When HgF2·H2O [P2_1/m] is calculated with an optimally tuned hybrid (PBE-based), the tuned short-range Hartree–Fock exchange fraction is 38.7 % and the second central moment of the Wannier function used in the tuning procedure is 0.59 Å².
When Sb3AsI12Br8Cl24 [P-1] is calculated with an optimally tuned hybrid (PBE-based), the tuned short-range Hartree–Fock exchange fraction is 42.5 % and the second central moment of the Wannier function used in the tuning procedure is 2.10 Å².
When CaSrSi [Pnma] is calculated with an optimally tuned hybrid (PBE-based), the tuned short-range Hartree–Fock exchange fraction is 14.9 % and the second central moment of the Wannier function used in the tuning procedure is 5.11 Å².
When GeSiS4 [I-4] is calculated with an optimally tuned hybrid (PBE-based), the tuned short-range Hartree–Fock exchange fraction is 30.7 % and the second central moment of the Wannier function used in the tuning procedure is 1.90 Å².
We ran an optimally tuned hybrid (PBE-based) on β-PbO [Pbcm] and found that its tuned short-range Hartree–Fock exchange fraction is 16.8 % and its second central moment of the Wannier function used in the tuning procedure is 2.97 Å².
We ran an optimally tuned hybrid (PBE-based) on Sr2AlNbO6 [Fm-3m] and found that its tuned short-range Hartree–Fock exchange fraction is 25.5 % and its second central moment of the Wannier function used in the tuning procedure is 1.22 Å².
When Sr3SiO [Pnma] is calculated with an optimally tuned hybrid (PBE-based), the tuned short-range Hartree–Fock exchange fraction is 22.6 % and the second central moment of the Wannier function used in the tuning procedure is 4.87 Å².
We ran an optimally tuned hybrid (PBE-based) on alpha-PbO2-type GeO2 [Pbcn] and found that its tuned short-range Hartree–Fock exchange fraction is 26.5 % and its second central moment of the Wannier function used in the tuning procedure is 0.80 Å².
When AgZn2InS4 [I-4] is calculated with an optimally tuned hybrid (PBE-based), the tuned short-range Hartree–Fock exchange fraction is 28.5 % and the second central moment of the Wannier function used in the tuning procedure is 2.09 Å².
When CaBaLi3PN4 [P2_1] is calculated with an optimally tuned hybrid (PBE-based), the tuned short-range Hartree–Fock exchange fraction is 21.8 % and the second central moment of the Wannier function used in the tuning procedure is 3.35 Å².
When Sc2BiSbO8 [Imm2] is calculated with an optimally tuned hybrid (PBE-based), the tuned short-range Hartree–Fock exchange fraction is 27.1 % and the second central moment of the Wannier function used in the tuning procedure is 1.00 Å².
When Al39AsP40 [Cm] is calculated with an optimally tuned hybrid (PBE-based), the tuned short-range Hartree–Fock exchange fraction is 26.2 % and the second central moment of the Wannier function used in the tuning procedure is 3.21 Å².
When TlAg6Cu6Al11S24 [C2] is calculated with an optimally tuned hybrid (PBE-based), the tuned short-range Hartree–Fock exchange fraction is 25.2 % and the second central moment of the Wannier function used in the tuning procedure is 5.71 Å².
When WZnBa2O6 [Fm-3m] is calculated with an optimally tuned hybrid (PBE-based), the tuned short-range Hartree–Fock exchange fraction is 21.3 % and the second central moment of the Wannier function used in the tuning procedure is 1.53 Å².
When BiScSnO6 [P42nm] is calculated with an optimally tuned hybrid (PBE-based), the tuned short-range Hartree–Fock exchange fraction is 22.5 % and the second central moment of the Wannier function used in the tuning procedure is 0.94 Å².
When AgCu2TaTe2Se2 [Cmm2] is calculated with an optimally tuned hybrid (PBE-based), the tuned short-range Hartree–Fock exchange fraction is 26.3 % and the second central moment of the Wannier function used in the tuning procedure is 3.30 Å².